According to r2SCAN, ZnPtNiCa₂ in Imm2 has an interband ε2 (3 eV) of 7.8 and an interband ε2 (5 eV) of 4.8. According to r2SCAN, AuP₃ in Pmmn has an interband ε2 (3 eV) of 17 and an interband ε2 (5 eV) of 7.2. According to r2SCAN, RhHf₂Si₂ in P4/mbm has an interband ε2 (0.5 eV) of 7.0, an interband ε2 (0.75 eV) of 15, an interband ε2 (1 eV) of 18, an interband ε2 (1.25 eV) of 20, an interband ε2 (1.5 eV) of 21 and an interband ε2 (2 eV) of 23. At the r2SCAN level, ordered LaGe₀.₅Si₁.₅ in Imm2 shows an interband ε2 (0.5 eV) of 73, an interband ε2 (0.75 eV) of 48, an interband ε2 (1 eV) of 30, an interband ε2 (1.25 eV) of 25, an interband ε2 (1.5 eV) of 22 and an interband ε2 (2 eV) of 16.